low-cristobalite SiO2(101) with 4.9 NH2 per square nanometre, etch step (*O)3SiF + HF(g) + NH3(g) → (*O)2SiF2 + *OH + NH3(g) (HF breaking the Si-O back bond, with NH3 as the proton's relay), supercell cross-section 1.63 nm² | RPBE//r²SCAN+rVV10 (remark: r2SCAN+rVV10 missed its lab check on barriers; a better way to the gas may need less; the surface is metastable, as it has a lower form) | overall energy barrier (largest increase from any state to a subsequent one, including desorption): 1.19 eV